Computed values

Crystal  Space group  System  Theory  Remark  Result
α-Al2O3  -  complex formed by the Al vacancy and a Si dopant on an Al site (VAl–SiAl), charge -1, spin 1/2, about C1 symmetry, nucleus: O with 4 Al at 1.86 to 2.01 Å, 2.5 Å from the atom with the most spin  HSE06  -  ¹⁷O A_iso -15.7 MHz; anisotropic part b of the ¹⁷O hyperfine interaction (A∥ = a_iso + 2b) -17.8 MHz; ¹⁷O NQCC -1.27 MHz; quadrupole asymmetry parameter 0.75; atomic spin population (Voronoi partitioning) 0.099 electrons; s contribution to the site's PAW-sphere spin magnetisation 0.003 electrons
m-HfO2  -  Cu dopant on a Hf site (CuHf), charge +1, spin 1, about C1 symmetry, nucleus: O with 1 Cu at 1.80 Å and 2 Hf at 2.08 to 2.20 Å, 2.62 Å from the atom with the most spin  PBEsol on HSE06 geometries  a lower, rearranged state exists; the ground state is unsure  ¹⁷O A_iso -1.06 MHz; anisotropic part b of the ¹⁷O hyperfine interaction (A∥ = a_iso + 2b) -6.16 MHz; ¹⁷O NQCC -6.71 MHz; atomic spin population (Voronoi partitioning) 0.080 electrons
Si2N2O  Cmc2_1  complex formed by the O vacancy and a N antisite on the O site (VO–NO), charge +2, spin 1/2, about Cs symmetry, nucleus: O with 2 Si at 1.61 to 1.63 Å, 5.18 Å from the atom with the most spin, mean of 2 alike  r2SCAN on HSE06 geometries  in a test radical the isotropic part was over 25% off the all-electron value  ¹⁷O A_iso -3.06 MHz; anisotropic part b of the ¹⁷O hyperfine interaction (A∥ = a_iso + 2b) -0.56 MHz
wurtzite ZnO  P63mc  F on O's site next to a vacancy of Zn, charge 0, spin 1/2, about C1 symmetry, nucleus: O with 3 Zn at 2.00 to 2.01 Å, with the most spin  r2SCAN on HSE06 geometries  in a test radical the isotropic part was over 25% off the all-electron value  ¹⁷O A_iso -64.6 MHz; anisotropic part b of the ¹⁷O hyperfine interaction (A∥ = a_iso + 2b) -78.0 MHz
alpha-quartz SiO2  -  interstitial Au (Au_i), charge 0, spin 1/2, about C1 symmetry, nucleus: O with 2 Si at 1.62 to 1.63 Å, 3.07 Å from the atom with the most spin  PBEsol on HSE06 geometries  this charge is never the stable one  ¹⁷O A_iso -14.0 MHz; anisotropic part b of the ¹⁷O hyperfine interaction (A∥ = a_iso + 2b) -1.44 MHz; ¹⁷O NQCC -5.18 MHz; atomic spin population (Voronoi partitioning) 0.018 electrons
ZrHfO4  Pc  complex formed by the Zr vacancy and the O vacancy (VZr–VO), polar orthorhombic phase, Hf and Zr in alternate (001) planes, charge -3, spin 1/2, on the O site with 1 Hf and 2 Zr at a mean 2.11 Å, about C1 symmetry, nucleus: O with 1 Zr at 1.92 Å and 1 Hf at 2.00 Å, 4.85 Å from the atom with the most spin  DD-PBE0 on HSE06 geometries  -  ¹⁷O A_iso -9.32 MHz; anisotropic part b of the ¹⁷O hyperfine interaction (A∥ = a_iso + 2b) -1.35 MHz; ¹⁷O NQCC -0.89 MHz; atomic spin population (Voronoi partitioning) 0.035 electrons
monoclinic Ga2O3  -  Ga self-interstitial (Ga_i), charge +2, spin 1/2, about Cs symmetry, nucleus: O with 3 Ga at 1.82 to 1.84 Å, 1.82 Å from the atom with the most spin  DD-PBE0 on HSE06 geometries  this charge is never the stable one  ¹⁷O A_iso -86.9 MHz; anisotropic part b of the ¹⁷O hyperfine interaction (A∥ = a_iso + 2b) -8.09 MHz; ¹⁷O NQCC 6.13 MHz; atomic spin population (Voronoi partitioning) 0.057 electrons
m-ZrO2  -  La dopant on a Zr site (LaZr), charge +1, spin 1, about C1 symmetry, nucleus: O with 2 Zr at 2.05 to 2.24 Å, 1 O at 2.29 Å and 1 La at 2.36 Å, with the most spin, mean of 2 alike  PBEsol on HSE06 geometries  a lower, rearranged state exists  ¹⁷O A_iso -18.4 MHz; anisotropic part b of the ¹⁷O hyperfine interaction (A∥ = a_iso + 2b) -32.2 MHz; ¹⁷O NQCC -6.46 MHz; atomic spin population (Voronoi partitioning) 0.415 electrons
HfSiO4  I41/amd  vacancy of O, charge -1, spin 1/2, about Cs symmetry, nucleus: O with 1 Si at 1.59 Å and 2 Hf at 2.02 to 2.76 Å, 2.76 Å from the atom with the most spin  r2SCAN on HSE06 geometries  this charge is never the stable one; in a test radical the isotropic part was over 25% off the all-electron value  ¹⁷O A_iso -13.6 MHz; anisotropic part b of the ¹⁷O hyperfine interaction (A∥ = a_iso + 2b) -1.87 MHz
bixbyite In2O3  -  complex formed by a N dopant on an O site and a N dopant on an O site (NO–NO), charge +1, spin 1/2, about C2 symmetry, nucleus: O with 4 In at 2.13 to 2.24 Å, 2.77 Å from the atom with the most spin, mean of 2 alike  PBEsol on HSE06 geometries  -  ¹⁷O A_iso -15.4 MHz; anisotropic part b of the ¹⁷O hyperfine interaction (A∥ = a_iso + 2b) -4.83 MHz; ¹⁷O NQCC 1.73 MHz; atomic spin population (Voronoi partitioning) 0.031 electrons
rock-salt MgO  -  Mg vacancy (VMg), charge 0, spin 1, about D4h symmetry, nucleus: O with 5 Mg at 2.01 to 2.06 Å, 3.05 Å from the atom with the most spin, mean of 4 alike  HSE06  HSE06, which gave the structure, may spread the hole too far  ¹⁷O A_iso -2.60 MHz; anisotropic part b of the ¹⁷O hyperfine interaction (A∥ = a_iso + 2b) 2.26 MHz; atomic spin population (Voronoi partitioning) 0.050 electrons; s contribution to the site's PAW-sphere spin magnetisation 0.001 electrons; l = 1 component of the spin population in the atom's PAW sphere 0.045 electrons
rutile TiO2  P4_2/mnm  O vacancy (VO), charge 0, spin 1, about C1 symmetry, nucleus: O with 3 Ti at 1.88 to 2.03 Å, 2.03 Å from the atom with the most spin  r2SCAN on HSE06 geometries  in a test radical the isotropic part was over 25% off the all-electron value  ¹⁷O A_iso 1.82 MHz; anisotropic part b of the ¹⁷O hyperfine interaction (A∥ = a_iso + 2b) -0.96 MHz